Calculated properties

With HSE06 on r²SCAN geometries, we obtain for Si (Fd-3m) with Sb on 1.85% of the Si sites (9.2×10²⁰ cm⁻³) (periodic array of neutral dopants, at the undoped r2SCAN lattice, no spin-orbit coupling) (remark: this method missed its lab check) a calculated host band gap change from the same number of free electrons alone (jellium countercharge, no dopant atoms) of -0.031 eV, a Drude effective mass of the pure host with as many conduction electrons on a homogeneous positive background of 0.352 m₀ and an unscreened ħω_p (undoped host, same electron count, jellium background) of 1.90 eV.

With TASK on r²SCAN geometries, we obtain for InGaZnO4 (R3m) with Ge on 25% of the In sites (3.1×10²¹ cm⁻³) (crystal with Ga and Zn in separate layers, periodic array of neutral dopants, at the undoped r2SCAN lattice, no spin-orbit coupling) (remark: the same calculation in HSE06 missed its lab check) a calculated host band gap change from the same number of free electrons alone (jellium countercharge, no dopant atoms) of -0.074 eV, an absorption-edge blueshift for the pristine host with as many added electrons and a uniform compensating background of 1.866 eV, a Drude effective mass of the pure host with as many conduction electrons on a homogeneous positive background of 0.649 m₀ and an unscreened ħω_p (undoped host, same electron count, jellium background) of 2.55 eV.

With TASK on r²SCAN geometries, we obtain for bulk InAs (F-43m) in which 3.12% of the indium sites are occupied by cadmium (impurity density 5.6×10²⁰ cm⁻³) (periodic dopant array, charge state q = 0, cell fixed to the undoped r2SCAN+rVV10 lattice, no SOC) (remark: the same calculation in HSE06 missed its lab check) a calculated band gap change of the undoped host at the same hole concentration in a jellium background of 0.012 eV, an increase in the optical gap ΔE_g,opt (undoped host, equal hole density in jellium) of 0.376 eV, an optical effective mass of the undoped host with the same number of holes in a jellium background of 0.462 m₀ and a bare plasma frequency ω_p of the pristine host at equal hole density in a uniform neutralising background of 1.29 eV.

Calculations on SiC (polytype 3C, space group F-43m, dopant Te, Si-site dopant occupancy 3.12%, concentration 1.5×10²¹ cm⁻³) (periodic doping, neutral charge state, lattice vectors held at pristine r2SCAN values, -43m symmetry at the dopant, SOC off) with TASK on r²SCAN geometries (remark: the same calculation in HSE06 missed its lab check; another form is close in energy, and other methods may prefer it) yield a calculated host band gap change from the same number of free electrons alone (jellium countercharge, no dopant atoms) of -0.087 eV, a Drude effective mass of the pure host with as many conduction electrons on a homogeneous positive background of 0.382 m₀ and an unscreened ħω_p (undoped host, same electron count, jellium background) of 3.30 eV.

Calculations on crystalline Si3Ge (P-4m2) with 2.5×10²⁰ cm⁻³ of Ga impurities at 2.08% Ge-site occupancy (chemically ordered alloy, periodic neutral impurities, r2SCAN lattice of the undoped host, spin-orbit coupling neglected) with TASK on r²SCAN geometries (remark: the same calculation in HSE06 missed its lab check) yield a calculated band gap change of the undoped host at the same hole concentration in a jellium background of 0.006 eV, an optical effective mass of the undoped host with the same number of holes in a jellium background of 0.287 m₀ and a bare plasma frequency ω_p of the pristine host at equal hole density in a uniform neutralising background of 1.10 eV.

With HSE06 on r²SCAN geometries, we obtain for InGaZnO4 in the R3m structure with 11.1% W occupancy of the Ga positions (dopant density 1.4×10²¹ cm⁻³) (crystalline, separate Ga and Zn layers, periodic dopants (q = 0, site sym. m), undoped r2SCAN cell, w/o SOC) (remark: this method missed its lab check; another form is close in energy, and other methods may prefer it) a calculated host band gap change from the same number of free electrons alone (jellium countercharge, no dopant atoms) of -0.130 eV, an absorption-edge blueshift for the pristine host with as many added electrons and a uniform compensating background of 1.257 eV, a Drude effective mass of the pure host with as many conduction electrons on a homogeneous positive background of 0.443 m₀ and an unscreened ħω_p (undoped host, same electron count, jellium background) of 2.06 eV.

Calculations on ZnO (P63mc) with Zr on 1.39% of the Zn sites (5.9×10²⁰ cm⁻³) (periodic array of neutral dopants, at the undoped r2SCAN lattice, no spin-orbit coupling) with r2SCAN meta-GGA (remark: the same calculation in HSE06 missed its lab check) yield a calculated host band gap change from the same number of free electrons alone (jellium countercharge, no dopant atoms) of -0.025 eV, an absorption-edge blueshift for the pristine host with as many added electrons and a uniform compensating background of 1.335 eV, a Drude effective mass of the pure host with as many conduction electrons on a homogeneous positive background of 0.469 m₀ and an unscreened ħω_p (undoped host, same electron count, jellium background) of 1.86 eV.

With r2SCAN meta-GGA, we obtain for B-doped Ge (Fd-3m, 3.12 at.% substitutional B, 1.4×10²¹ cm⁻³) (periodic charge-neutral doping, pristine r2SCAN lattice constants, SOC not included, using the L-valley conduction band edge) (remark: the same calculation in HSE06 missed its lab check; the band edge that is followed isn't the host's outermost in this method) a calculated band gap change of the undoped host at the same hole concentration in a jellium background of 0.015 eV.

Calculations on GaAs (F-43m) with Te on 3.7% of the As sites (8.1×10²⁰ cm⁻³) (periodic array of neutral dopants, at the undoped r2SCAN lattice, no spin-orbit coupling) with HSE06 on r²SCAN geometries (remark: this method missed its lab check) yield a calculated host band gap change from the same number of free electrons alone (jellium countercharge, no dopant atoms) of -0.040 eV.

Calculations on In2O3 (Ia-3) with Sn on 1.56% of the In sites (4.8×10²⁰ cm⁻³) (periodic array of neutral dopants, site beside 6 O, at the undoped r2SCAN lattice, site symmetry -3, no spin-orbit coupling) with TASK on r²SCAN geometries (remark: the same calculation in HSE06 missed its lab check; another form is close in energy, and other methods may prefer it) yield a calculated host band gap change from the same number of free electrons alone (jellium countercharge, no dopant atoms) of -0.025 eV, an absorption-edge blueshift for the pristine host with as many added electrons and a uniform compensating background of 0.746 eV, a Drude effective mass of the pure host with as many conduction electrons on a homogeneous positive background of 0.344 m₀ and an unscreened ħω_p (undoped host, same electron count, jellium background) of 1.38 eV.

Calculations on 2H-WSe2:Ta (P63/mmc, [Ta] = 5.0×10²⁰ cm⁻³, 3.12% of W sites) (bulk layered host at its undoped r2SCAN+rVV10 lattice constants, regularly spaced neutral dopants, without spin-orbit effects) with TASK on r²SCAN+rVV10 geometries (remark: the same calculation in HSE06 missed its lab check) yield a calculated band gap change of the undoped host at the same hole concentration in a jellium background of 0.003 eV.

Calculations on InGaZnO4 (R3m) with Sn on 11.1% of the Ga sites (1.4×10²¹ cm⁻³) (crystal with Ga and Zn in separate layers, periodic array of neutral dopants, at the undoped r2SCAN lattice, no spin-orbit coupling) with TASK on r²SCAN geometries (remark: the same calculation in HSE06 missed its lab check) yield a calculated host band gap change from the same number of free electrons alone (jellium countercharge, no dopant atoms) of -0.034 eV, an absorption-edge blueshift for the pristine host with as many added electrons and a uniform compensating background of 1.243 eV, a Drude effective mass of the pure host with as many conduction electrons on a homogeneous positive background of 0.473 m₀ and an unscreened ħω_p (undoped host, same electron count, jellium background) of 1.99 eV.

With TASK on r²SCAN geometries, we obtain for bulk SiGe (F-43m) in which 1.56% of the germanium sites are occupied by indium (impurity density 3.7×10²⁰ cm⁻³) (chemically ordered alloy, periodic neutral impurities, r2SCAN lattice of the undoped host, spin-orbit coupling neglected) (remark: the same calculation in HSE06 missed its lab check) a calculated band gap change of the undoped host at the same hole concentration in a jellium background of 0.009 eV, an optical effective mass of the undoped host with the same number of holes in a jellium background of 0.273 m₀ and a bare plasma frequency ω_p of the pristine host at equal hole density in a uniform neutralising background of 1.36 eV.

Calculations on Si3Ge (P-4m2) with B on 12.5% of the Ge sites (1.5×10²¹ cm⁻³) (ordered alloy, periodic array of neutral dopants, at the undoped r2SCAN lattice, no spin-orbit coupling) with r2SCAN meta-GGA (remark: the same calculation in HSE06 missed its lab check) yield a calculated band gap change of the undoped host at the same hole concentration in a jellium background of 0.032 eV, an optical effective mass of the undoped host with the same number of holes in a jellium background of 0.376 m₀ and a bare plasma frequency ω_p of the pristine host at equal hole density in a uniform neutralising background of 2.35 eV.

Calculations on GaAs (F-43m) with Be on 3.7% of the Ga sites (8.1×10²⁰ cm⁻³) (periodic array of neutral dopants, at the undoped r2SCAN lattice, no spin-orbit coupling) with TASK on r²SCAN geometries (remark: the same calculation in HSE06 missed its lab check) yield a calculated band gap change of the undoped host at the same hole concentration in a jellium background of 0.009 eV, an increase in the optical gap ΔE_g,opt (undoped host, equal hole density in jellium) of 0.473 eV, an optical effective mass of the undoped host with the same number of holes in a jellium background of 0.406 m₀ and a bare plasma frequency ω_p of the pristine host at equal hole density in a uniform neutralising background of 1.66 eV.

Calculations on ZnO (P63mc) with Sc on 6.25% of the Zn sites (2.6×10²¹ cm⁻³) (periodic array of neutral dopants, at the undoped r2SCAN lattice, no spin-orbit coupling) with HSE06 on r²SCAN geometries (remark: this method missed its lab check) yield a calculated host band gap change from the same number of free electrons alone (jellium countercharge, no dopant atoms) of -0.273 eV, an absorption-edge blueshift for the pristine host with as many added electrons and a uniform compensating background of 1.819 eV, a Drude effective mass of the pure host with as many conduction electrons on a homogeneous positive background of 0.531 m₀ and an unscreened ħω_p (undoped host, same electron count, jellium background) of 2.62 eV.